Calculated properties

| crystal | system | theory | remark | result |
|---|---|---|---|---|
| methylated amorphous SiO2 with 2.8 Si-CH3/nm² and 1.4 OH/nm² (model of SiOCH) | reaction BuCCH → C6H9* + H* (by C-H scission, opening one of the surface's Si-O bonds; BuCCH = 1-hexyne), 1.45 nm² supercell | rev-vdW-DF2//r²SCAN+rVV10 | r2SCAN+rVV10 missed its lab check on barriers; one patch of a glass that a learned potential made; the slab may have a lower form | activation barrier (from the adsorbed state) 2.40 eV; transition-state energy (relative to the separated reactants) 1.67 eV |
| hydrogen-covered Si(001) with a (2×1) reconstruction | reaction SnCl2(g) + H* → SnHCl2* (insertion in a surface bond) at a surface Ge atom next to Si, 2.36 nm² supercell | rev-vdW-DF2//r²SCAN+rVV10 | not checked against measurements | activation barrier (from the adsorbed state) 1.41 eV; transition-state energy (relative to the separated reactants) 0.77 eV; reverse barrier 1.27 eV; overall barrier (largest rise from any state to a later one) 1.41 eV |